| Compound | Space group | Functional | Remark | Result |
|---|---|---|---|---|
| NiLaAs2 | P4/nmm | HSE06 | doubtful: it includes the strain energy of another functional's geometry | ΔHf -1.01 eV atom⁻¹ |
| ZnCu2Au | I4/mmm | HSE06 | - | DOS near EF (about ±0.2 eV) 0.227 states/eV per atom; mean magnitude of the group velocity on the Fermi surface 14.71 10⁵ m/s |